Formula  Space group  System  Functional  Remark  Result
HfZrS3Se  P3m1  +3.6% biaxial strain in the (0001) plane  optB88-vdW  -  energy relative to the unstrained cell 27.58 meV/atom; mean in-plane stress, positive in tension 5.014 GPa
W6C5  C2/m  +0.5% uniaxial strain along [100]  SevenNet-0 (machine-learned potential)  -  energy relative to the unstrained cell 0.066 meV/atom; uniaxial stress, positive in tension 0.346 GPa
Zn2GeSiN4  P21  +0.5% biaxial strain in the (001) plane  PET-MAD-S 1.6 (machine-learned potential)  -  energy relative to the unstrained cell 0.641 meV/atom; mean in-plane stress, positive in tension 1.900 GPa
N2 Nb1 Ti1  P4/mmm  ε_biax = +1% in the (100) plane  MACE-MPA-0 (machine-learned potential)  -  energy relative to the unstrained cell 2.633 meV/atom; mean in-plane stress, positive in tension 4.032 GPa
ordered Hf0.25Ti0.75Si2  Amm2  strained +2.25% in shear between [100] and [010]  PET-OMAD-S (machine-learned potential)  -  energy relative to the unstrained cell 2.812 meV/atom; shear stress 2.778 GPa
A-site-ordered perovskite BaLaCo2O6  P4/mmm  +3% shear strain between [001] and [110]  PET-OMat-S (machine-learned potential)  -  energy relative to the unstrained cell 3.160 meV/atom; shear stress 2.758 GPa
Pb2ZrTiO6  Pmm2  +1.5% biaxial strain in the (001) plane  SevenNet-0 (machine-learned potential)  doubtful: the cells may differ in a second way, such as a distortion that only some of them made, so their differences needn't come from the stated change  energy relative to the unstrained cell 0.833 meV/atom
Ga3 N1 P2  Cc  ε_[100] = +2%, uniaxial  PET-MAD-S 1.6 (machine-learned potential)  -  energy relative to the unstrained cell 3.675 meV/atom; uniaxial stress, positive in tension 3.436 GPa
L11 NiCu  R-3m  (0001)-plane biaxial strain: -3.6%, cell clamped out of plane  EAM (force field)  -  energy relative to the unstrained cell 40.94 meV/atom; mean in-plane stress, positive in tension -17.79 GPa
Ag1 Al1 O2  P63/mmc  ε_biax = +0.5% in the (0001) plane  CHGNet 0.3.0 (machine-learned potential)  -  energy relative to the unstrained cell 0.430 meV/atom; mean in-plane stress, positive in tension 1.192 GPa
HfZr2VN4  P4mm  -1% biaxial strain in the (001) plane  MACE-MPA-0 (machine-learned potential)  -  energy relative to the unstrained cell 3.677 meV/atom; mean in-plane stress, positive in tension -5.236 GPa
β-GaSe  -  ε_biax = -0.75% in the (0001) plane  PET-MAD-S 1.6+D3(BJ) (machine-learned potential)  -  energy relative to the unstrained cell 1.063 meV/atom; mean in-plane stress, positive in tension -0.948 GPa
C3 Nb2 Si1 Ta2  R3m  ε_[0001] = -0.75%, uniaxial  MACE-MPA-0 (machine-learned potential)  -  energy relative to the unstrained cell 0.463 meV/atom; uniaxial stress, positive in tension -1.520 GPa
Cu3Au-type MnNi3  -  ε_[111] = -2%, uniaxial  MEAM (force field)  -  energy relative to the unstrained cell 3.437 meV/atom; uniaxial stress, positive in tension -4.881 GPa
WNb3S8  P-6m2  +1% biaxial strain in the (0001) plane  PBE+D3(BJ)  -  energy relative to the unstrained cell 2.548 meV/atom; mean in-plane stress, positive in tension 2.455 GPa
ordered Zr0.5Ti0.5O2  I-4m2  ε_[001] = +1.5%, uniaxial  rigid-ion Morse (force field)  -  energy relative to the unstrained cell 1.658 meV/atom; uniaxial stress, positive in tension 2.725 GPa
Ba4 Hf1 O6  R-3c  ε_biax = +1% in the (0001) plane  PBE  -  energy relative to the unstrained cell 1.598 meV/atom; mean in-plane stress, positive in tension 1.492 GPa
HfW2TiO8  Cmm2  +1.5% biaxial strain in the (001) plane  PET-OMAD-S (machine-learned potential)  -  energy relative to the unstrained cell 5.637 meV/atom; mean in-plane stress, positive in tension 5.468 GPa
As5 Ga1 In5 P1  P3m1  (0001)-plane biaxial strain: +1.5%, cell clamped out of plane  PET-OMat-S+D3(BJ) (machine-learned potential)  -  energy relative to the unstrained cell 5.012 meV/atom; mean in-plane stress, positive in tension 1.905 GPa
Cd2HgS2Se  P3m1  +1.6% biaxial strain in the (0001) plane, other dimensions held  Stillinger-Weber (force field)  -  energy relative to the unstrained cell 5.640 meV/atom; mean in-plane stress, positive in tension 2.123 GPa
cubic perovskite SrNbO3  Pm-3m  (001)-plane biaxial strain: -2.25%, cell clamped out of plane  PBE  -  energy relative to the unstrained cell 19.35 meV/atom; mean in-plane stress, positive in tension -10.86 GPa
In6 S1 Se4 Te1  -  2D form, +0.8% in-plane uniaxial strain perpendicular to the shortest lattice vector  PBE  -  energy relative to the unstrained cell 0.176 meV/atom; uniaxial stress, positive in tension 0.362 N/m
Cd3 Se1 Te2  P3m1  ε_[0001] = +1%, uniaxial  PET-MAD-S 1.6 (machine-learned potential)  -  energy relative to the unstrained cell 0.462 meV/atom; uniaxial stress, positive in tension 0.477 GPa
Cd2 Hg1 Se1 Te2  P3m1  (0001)-plane biaxial strain: +1.5%, cell clamped out of plane  PBEsol  -  energy relative to the unstrained cell 3.988 meV/atom; mean in-plane stress, positive in tension 1.389 GPa